PBEsol run on CaBePH (P3m1) finished: electron effective mass = 0.67 electron masses
PBEsol run on Hf2PtGe (hafnium platinum germanide) (P21/m) (remark: without LO-TO splitting) finished: highest zone-center phonon = 218 cm⁻¹
r2SCAN run on intermetallic Rh7Zn (Fm-3m) (remark: doubtful) finished: density of states within about 0.2 eV of the Fermi level = 1.117 states/eV per atom
LDA run on intermetallic Ba2Li6In (P-3m1), uniaxial strain ε = +1.5% along [0001] finished: volume = 26.4 Å³ per atom
PBEsol run on AgRuNi2C (silver ruthenium nickel carbide) (P4/mmm), keeping the MgRuNi2C lattice finished: elastic constant C33 = 529.9 GPa, elastic constant C44 = 71.08 GPa, largest spin moment on one atom = 0.000 μB, Poisson's ratio (Hill average) = 0.328, longitudinal speed of sound in a polycrystal = 6.234 km/s, transverse speed of sound in a polycrystal = 3.151 km/s
PBEsol run on ordered Ba0.8Ca0.2Te (R-3m) finished: volume = 39.6 Å³ per atom
r2SCAN run on intermetallic LaNi4Ag (F-43m), keeping the LaPt4Ag lattice finished: mean distance to the nearest neighbour = 2.782 Å, mean distance from the Ni site to its 6 nearest neighbours = 2.700 Å
HSE06 run on RaSr2PdO5 (radium strontium palladium oxide) (Immm), uniaxial strain ε = +1.6% along [010] (remark: doubtful) finished: calculated smallest direct gap = 1.439 eV
GAM run on intermetallic Cd2LaPt (Cmcm) finished: density of states within about 0.2 eV of the Fermi level = 0.453 states/eV per atom
HSE06 run on In2Ga2Te3S (Cmcm) finished: calculated band gap = 0.32 eV
PBEsol run on Ag2PtF6 (P-3m1) finished: volume = 12.6 Å³ per atom
PBEsol run on PtNi6Ge (platinum nickel germanide) (P-6m2), ferromagnetic finished: magnetic moment = 0.19 μB per atom